At the HISS level, H-decorated O vacancy near the interface of amorphous HfO2 on amorphous SiO2 (2.0 Å into the a-HfO2 from interface 1) (remark: one site in one model; shallow levels aren't counted; the passivant doesn't stay bonded at the defect; a nearby site is lower; a lower state of another sort isn't counted; includes a wider rearrangement of the stack) shows a thermodynamically stable charge state with EF at the valence band maximum of amorphous HfO2 of 3 e and a q at EF = E_CBM of amorphous HfO2 of -3 e.
At the HSE06 level, an O vacancy with added H near the interface of amorphous HfO2 on amorphous Al2O3 (0.9 Å into the amorphous HfO2 from interface 1) (remark: one site in one model; shallow levels aren't counted; the passivant doesn't stay bonded at the defect; includes a wider rearrangement of the stack; its depth differs with its charge) shows a thermodynamically stable charge state with EF at the valence band maximum of amorphous HfO2 of 3 e and a q at EF = E_CBM of amorphous HfO2 of -1 e.